{"formula": "AgIn", "sg": "C2/m", "xc": "WC", "electronic DOS in a window of about ±0.2 eV centered on the Fermi energy [states/eV per atom]": 0.327}
{"formula": "B2 PtAl(110) slab", "case": "6.6 Å thick layer", "xc": "WC", "electronic DOS in a window of about ±0.2 eV centered on the Fermi energy [states/eV per atom]": 0.390}
{"formula": "NbTiN₂(101̄0) slab", "sg": "P3̄m1", "case": "7.6 Å thick layer", "xc": "AM05", "electronic DOS in a window of about ±0.2 eV centered on the Fermi energy [states/eV per atom]": 0.558}
{"formula": "TaGeSi", "sg": "P3212", "case": "(0001) surface, 13.4 Å film", "xc": "DFT-LDA", "electronic DOS in a window of about ±0.2 eV centered on the Fermi energy [states/eV per atom]": 0.627}
{"formula": "SbAs", "sg": "R3m", "xc": "DFT-LDA", "remark": "doubtful", "electronic DOS in a window of about ±0.2 eV centered on the Fermi energy [states/eV per atom]": 0.071}
{"formula": "NiAs-type PtSb", "sg": "P63/mmc", "case": "(10-10) surface, 3.7 Å film", "xc": "vdW-DF-C09", "electronic DOS in a window of about ±0.2 eV centered on the Fermi energy [states/eV per atom]": 0.946}
{"formula": "BeSiCTe", "sg": "R3m", "case": "sheet, 4 layers", "xc": "DFT-LDA", "electronic DOS in a window of about ±0.2 eV centered on the Fermi energy [states/eV per atom]": 0.199}
{"formula": "hcp Ag", "sg": "P63/mmc", "case": "(0001) surface, 4.7 Å film", "xc": "vdW-DF-C09", "electronic DOS in a window of about ±0.2 eV centered on the Fermi energy [states/eV per atom]": 0.288}
{"formula": "orthorhombic PdSi(001) slab", "case": "12.2 Å thick layer", "xc": "GGA-PBE", "electronic DOS in a window of about ±0.2 eV centered on the Fermi energy [states/eV per atom]": 0.399}
{"formula": "CuO(101) slab", "sg": "P4₂/mmc", "case": "10.2 Å thick layer", "xc": "PBE+D3(BJ)", "electronic DOS in a window of about ±0.2 eV centered on the Fermi energy [states/eV per atom]": 0.586}
{"formula": "ZrCd₂", "sg": "I4/mmm", "xc": "GGA-PBEsol", "electronic DOS in a window of about ±0.2 eV centered on the Fermi energy [states/eV per atom]": 0.631, "average Fermi velocity [10⁵ m/s]": 5.449}
{"formula": "InBi", "case": "(100)-oriented film, approximately 10 Å thick", "xc": "DFT-LDA", "electronic DOS in a window of about ±0.2 eV centered on the Fermi energy [states/eV per atom]": 0.393}
{"formula": "Cu2Sb-type Fe₂As(100) slab", "case": "3.7 Å thick layer", "xc": "r²SCAN", "electronic DOS in a window of about ±0.2 eV centered on the Fermi energy [states/eV per atom]": 0.750, "spin polarization ratio near the Fermi energy [%]": -10.50, "maximum local spin moment [μB]": 2.905}
{"formula": "Nb₂C(112̄0) slab", "sg": "P3̄m1", "case": "7.8 Å thick layer", "xc": "GGA-PBE", "electronic DOS in a window of about ±0.2 eV centered on the Fermi energy [states/eV per atom]": 0.616}
{"formula": "RuCoCuAl₃(010) slab", "sg": "Amm2", "case": "6.2 Å thick layer", "xc": "GGA-PBE", "electronic DOS in a window of about ±0.2 eV centered on the Fermi energy [states/eV per atom]": 0.625, "spin polarization ratio near the Fermi energy [%]": 0.15}
{"formula": "Co2HfSi2", "sg": "I4/mmm", "case": "(100) surface, 3.7 Å film", "xc": "SCAN", "electronic DOS in a window of about ±0.2 eV centered on the Fermi energy [states/eV per atom]": 0.710}
{"formula": "NbSiC₂(112̄0) slab", "sg": "P6₃mc", "case": "4.8 Å thick layer", "xc": "r²SCAN", "electronic DOS in a window of about ±0.2 eV centered on the Fermi energy [states/eV per atom]": 0.222}
{"formula": "TiTaNbC₃", "sg": "I4mm", "xc": "GGA-PBE", "electronic DOS in a window of about ±0.2 eV centered on the Fermi energy [states/eV per atom]": 0.323}
{"formula": "FeB-type TiSi(001) slab", "case": "7.4 Å thick layer", "xc": "WC", "electronic DOS in a window of about ±0.2 eV centered on the Fermi energy [states/eV per atom]": 1.033}
{"formula": "bcc K", "xc": "RPBE", "electronic DOS in a window of about ±0.2 eV centered on the Fermi energy [states/eV per atom]": 0.744, "average Fermi velocity [10⁵ m/s]": 8.277}
{"formula": "Ti₃MoN₂", "sg": "Imm2", "xc": "GGA-PBEsol", "electronic DOS in a window of about ±0.2 eV centered on the Fermi energy [states/eV per atom]": 0.686}
{"formula": "Fe₃NiB₂(110) slab", "sg": "Fmm2", "case": "5.3 Å thick layer", "xc": "DFT-LDA", "electronic DOS in a window of about ±0.2 eV centered on the Fermi energy [states/eV per atom]": 0.860, "spin polarization ratio near the Fermi energy [%]": -28.12, "maximum local spin moment [μB]": 2.332}
{"formula": "Ru2Cu3Al5", "sg": "C2/m", "xc": "GGA-PBEsol", "electronic DOS in a window of about ±0.2 eV centered on the Fermi energy [states/eV per atom]": 0.379}
{"formula": "Ti2HfCN2", "sg": "Imm2", "case": "(010) surface, 6.5 Å film", "xc": "DFT-LDA", "electronic DOS in a window of about ±0.2 eV centered on the Fermi energy [states/eV per atom]": 0.363}
{"formula": "Ti₃O₂(101̄1) slab", "sg": "R3̄c", "case": "8.4 Å thick layer", "xc": "r²SCAN", "electronic DOS in a window of about ±0.2 eV centered on the Fermi energy [states/eV per atom]": 0.573}
{"formula": "Ru₃Ga(100) slab", "sg": "I4/mmm", "case": "7.4 Å thick layer", "xc": "WC", "electronic DOS in a window of about ±0.2 eV centered on the Fermi energy [states/eV per atom]": 1.431}
{"formula": "TiVGeSi3", "sg": "C2", "case": "(100) surface, 8.3 Å film", "xc": "WC", "electronic DOS in a window of about ±0.2 eV centered on the Fermi energy [states/eV per atom]": 0.647}
{"formula": "MgPb₃", "sg": "P6̄m2", "xc": "optB88-vdW", "electronic DOS in a window of about ±0.2 eV centered on the Fermi energy [states/eV per atom]": 0.482, "average Fermi velocity [10⁵ m/s]": 10.81}
{"formula": "AlCu(112̄0) slab", "sg": "R3̄m", "case": "8.3 Å thick layer", "xc": "GGA-PBEsol", "electronic DOS in a window of about ±0.2 eV centered on the Fermi energy [states/eV per atom]": 0.442}
{"formula": "WMo(010) slab", "sg": "Cmmm", "case": "4.4 Å thick layer", "xc": "GGA-PBEsol", "electronic DOS in a window of about ±0.2 eV centered on the Fermi energy [states/eV per atom]": 1.058}
{"formula": "CoCuAl(110) slab", "sg": "F4̄3m", "case": "5.8 Å thick layer", "xc": "WC", "electronic DOS in a window of about ±0.2 eV centered on the Fermi energy [states/eV per atom]": 0.846, "spin polarization ratio near the Fermi energy [%]": -47.00, "maximum local spin moment [μB]": 1.300}
{"formula": "CeTe₃", "sg": "Cmcm", "case": "2D slab, 1 layer thick", "xc": "rev-vdW-DF2", "remark": "doubtful", "electronic DOS in a window of about ±0.2 eV centered on the Fermi energy [states/eV per atom]": 1.977}